First-principles data

Calculations on TaSi2 (tantalum disilicide) (P6222) (C40 phase, under uniaxial tensile stress along [10-10]) with DFT-r2SCAN yield a bond distance r_Ta–Si (bond with the largest elongation, ε_tensile = 0%) of 2.828 angstrom, a bond distance r_Ta–Si (bond with the largest elongation, ε_tensile = 1%) of 2.859 angstrom, a bond distance r_Ta–Si (bond with the largest elongation, ε_tensile = 2.5%) of 2.905 angstrom, a bond distance r_Ta–Si (bond with the largest elongation, ε_tensile = 5%) of 2.985 angstrom, a bond distance r_Ta–Si (bond with the largest elongation, ε_tensile = 7.5%) of 3.070 angstrom and a bond distance r_Ta–Si (bond with the largest elongation, ε_tensile = 10%) of 3.163 angstrom.